DFT results

At the HSE06 level, a neutral native aluminum interstitial in In2AlSb3 (Pmmn) (24-atom cell) shows a density of states within about 0.4 eV of the Fermi energy of 0.320 states/eV per atom. According to HSE06, a neutral silicon-on-aluminum antisite in GdAl2Si2 (P-3m1) (30-atom cell) has a density of states within about 0.4 eV of the Fermi energy of 0.271 states/eV per atom, a spin polarization P close to the Fermi level of 4.38 %, a cell spin magnetic moment of 43.27 μ_B and a maximum spin magnetic moment on a single atom of 7.145 μ_B.